Computed values

Within DFT-r2SCAN, iridium boride (Ir2B) (P6_3/mmc) is found to have a formation energy from the elements of -0.2 eV per atom. Within r²SCAN+rVV10, copper mercury telluride (CuHg2Te3) (Imm2) is found to have a formation energy from the elements of -0.1 eV per atom. indium gallium telluride (InGaTe3) (Cc) was studied in DFT-r2SCAN, where its formation energy from the elements equals -0.4 eV per atom. intermetallic BaSrPb6 (P3m1) was studied in DFT-r2SCAN, where its formation energy from the elements equals -0.5 eV per atom. Cr2Mn3Ga (P4/mmm) was studied in DFT-r2SCAN, where its formation energy from the elements equals -0.1 eV per atom. Within r²SCAN+rVV10, copper tin telluride (Cu3SnTe4) (I-42m) is found to have a formation energy from the elements of -0.2 eV per atom. lutetium iron germanide (LuFe4Ge2) (Pnnm) was studied in DFT-r2SCAN, where its formation energy from the elements equals -0.3 eV per atom. Within DFT-r2SCAN, zirconium boride (ZrB) (R-3m) is found to have a formation energy from the elements of -0.8 eV per atom. Within DFT-r2SCAN, cobalt telluride (CoTe) (P6_3/mmc) is found to have a formation energy from the elements of 0.0 eV per atom. When it is measured, the formation enthalpy is -37.6 kJ/mol (NiAs type, 298 K). intermetallic FeCo4Ni7 (P-1) was studied in DFT-r2SCAN, where its formation energy from the elements equals 0.0 eV per atom. Within DFT-r2SCAN, intermetallic Cu2Al3 (P-3m1) is found to have a formation energy from the elements of -0.2 eV per atom. intermetallic TaNb (Cmmm) was studied in DFT-r2SCAN, where its formation energy from the elements equals 0.0 eV per atom.